Computed values

GaAs, arsenic-on-gallium antisite defect adjacent to arsenic-site oxygen, charge 0, spin 1/2, about C3v symmetry, nucleus: As with 4 Ga at 2.45 to 2.51 Å, 4.54 Å from the atom with the most spin, mean of 6 alike by HSE06 (remark: this charge is never the stable one; the cell is far too small for this state; the isotropic part lacks core polarization; in a test radical the isotropic part was over 25% off the all-electron value) → ⁷⁵As principal hyperfine coupling constant of smallest magnitude 70.3 MHz, ⁷⁵As principal hyperfine coupling constant of intermediate magnitude 73.7 MHz, ⁷⁵As principal hyperfine coupling constant of largest magnitude 80.5 MHz